Computed values

[DFT-r2SCAN] PdPt2Ag4 (R-3m): ⟨ε_2^inter⟩ (800–2500 nm) = 25
[DFT-r2SCAN] orthorhombic Ta₂Nb₁₀InSn₃ (#47): ⟨ε_2^inter⟩ (800–2500 nm) = 42
[DFT-r2SCAN] tetragonal Ru₂IrGa₃ (#123): ⟨ε_2^inter⟩ (800–2500 nm) = 11
[DFT-r2SCAN] orthorhombic Zr₂Zn₃Al (#25): ⟨ε_2^inter⟩ (800–2500 nm) = 25
[DFT-r2SCAN] Y2NiRhB2N2 (P-4m2): ⟨ε_2^inter⟩ (800–2500 nm) = 18
[DFT-r2SCAN] orthorhombic La₃Rh₂Cu₂Ge₂Si₂ (#71): ⟨ε_2^inter⟩ (800–2500 nm) = 27
[DFT-r2SCAN] orthorhombic LaWMoSi₂C (#47): ⟨ε_2^inter⟩ (800–2500 nm) = 25
[DFT-r2SCAN] Sr2ZnSi (Amm2): ⟨ε_2^inter⟩ (800–2500 nm) = 19
[DFT-r2SCAN] monoclinic Au₈Zn₃ (#12): ⟨ε_2^inter⟩ (800–2500 nm) = 34
[DFT-r2SCAN] Ag2Au6Ge (Cmmm): ⟨ε_2^inter⟩ (800–2500 nm) = 50
[DFT-r2SCAN] Ta2Ru5ZnB2 (P4/mbm): ⟨ε_2^inter⟩ (800–2500 nm) = 21
[DFT-r2SCAN] tetragonal MnNiRh₄Ga₂ (#123): ⟨ε_2^inter⟩ (800–2500 nm) = 28
[DFT-r2SCAN] tetragonal La₂Rh₃ZnAs₄ (#115): ⟨ε_2^inter⟩ (800–2500 nm) = 24
[DFT-r2SCAN] orthorhombic Ag₃Au (#47): ⟨ε_2^inter⟩ (800–2500 nm) = 17
[DFT-r2SCAN] Sc2Zn2Ga3 (Cmcm): ⟨ε_2^inter⟩ (800–2500 nm) = 31
[DFT-r2SCAN] NbAuAl (I4mm): ⟨ε_2^inter⟩ (800–2500 nm) = 32
[r2SCAN+rVV10] orthorhombic La₂GaP (#63): ⟨ε_2^inter⟩ (800–2500 nm) = 12
[DFT-r2SCAN] orthorhombic Y₆CuAl₅ (#65): ⟨ε_2^inter⟩ (800–2500 nm) = 19
[r2SCAN+rVV10] YZrTe3 (C2/m): ⟨ε_2^inter⟩ (800–2500 nm) = 5.0
[DFT-r2SCAN] Sc2RhB6 (Pbam): ⟨ε_2^inter⟩ (800–2500 nm) = 23
[DFT-r2SCAN] orthorhombic Cu₂PtSe₄ (#74): ⟨ε_2^inter⟩ (800–2500 nm) = 20
[DFT-r2SCAN] tetragonal Zr₂Rh₅ZnB₂ (#127): ⟨ε_2^inter⟩ (800–2500 nm) = 37
[DFT-r2SCAN] monoclinic Ag₅SbS₆ (#12): ⟨ε_2^inter⟩ (800–2500 nm) = 23
[DFT-r2SCAN] tetragonal CoNiPt₄ (#123): ⟨ε_2^inter⟩ (800–2500 nm) = 49
[DFT-r2SCAN] rhombohedral Sc₄RuIr₂ (#166): ⟨ε_2^inter⟩ (800–2500 nm) = 44
[DFT-r2SCAN] tetragonal ZrMn₂Ni₉ (#123): ⟨ε_2^inter⟩ (800–2500 nm) = 42
[DFT-r2SCAN] monoclinic Cu₂Au₃ (#12): ⟨ε_2^inter⟩ (800–2500 nm) = 17
[r2SCAN+rVV10] rhombohedral Ti₃NbS₈ (#166): ⟨ε_2^inter⟩ (800–2500 nm) = 6.7
[DFT-r2SCAN] rhombohedral V₅Al₂C₃ (#166): ⟨ε_2^inter⟩ (800–2500 nm) = 28
[DFT-r2SCAN] trigonal Mg₂Rh₃Bi (#164): ⟨ε_2^inter⟩ (800–2500 nm) = 31
[DFT-r2SCAN] monoclinic PtAg₂Au₆ (#12): ⟨ε_2^inter⟩ (800–2500 nm) = 20
[DFT-r2SCAN] HfAuZn (P63/mmc): ⟨ε_2^inter⟩ (800–2500 nm) = 27